Task: estimate the r²SCAN+rVV10 result for monoclinic BS2 in P2_1/c.
Answer: total magnetic moment per atom 0.00 μB per atom

Task: estimate the hybrid DFT (HSE06) result for rhombohedral AlGeTe3 in R-3.
Answer: total magnetic moment per atom 0.00 μB per atom

Task: estimate the DFT (r2SCAN) result for orthorhombic BeSr2O3 in Cmce.
Answer: total magnetic moment per atom 0.00 μB per atom

Q: What does HSE06+D3 give for orthorhombic C in Immm?
A: The total magnetic moment per atom is 0.00 μB per atom.